DFT-r2SCAN run on tetragonal Nb4SrO6 (space group #123) finished: mean interband ε2 from 800 to 2500 nm = 7.7
DFT-r2SCAN run on tetragonal PdNiCaSi2 (space group #119) finished: mean interband ε2 from 800 to 2500 nm = 31
DFT-r2SCAN run on orthorhombic GaZrGe (space group #63) finished: mean interband ε2 from 800 to 2500 nm = 24
DFT-r2SCAN run on tetragonal PtMo2Ta3 (space group #123) finished: mean interband ε2 from 800 to 2500 nm = 42
DFT-r2SCAN run on tetragonal AlPt3Y2Si4 (space group #115) finished: mean interband ε2 from 800 to 2500 nm = 25
DFT-r2SCAN run on tetragonal AgMgCa6 (space group #139) finished: mean interband ε2 from 800 to 2500 nm = 17
DFT-r2SCAN run on Sr2Au6Al3 (space group R-3c) finished: mean interband ε2 from 800 to 2500 nm = 46
DFT-r2SCAN run on tetragonal Mn2CeSi2 (space group #139) finished: mean interband ε2 from 800 to 2500 nm = 21
DFT-r2SCAN run on VCuAu2 (space group P4/mmm) finished: mean interband ε2 from 800 to 2500 nm = 38
DFT-r2SCAN run on tetragonal RhFeZr4 (space group #97) finished: mean interband ε2 from 800 to 2500 nm = 60
DFT-r2SCAN run on monoclinic Rh2Sc3Si4 (space group #12) finished: mean interband ε2 from 800 to 2500 nm = 31
DFT-r2SCAN run on orthorhombic Ga3Cu2NiZr2Sc (space group #38) finished: mean interband ε2 from 800 to 2500 nm = 33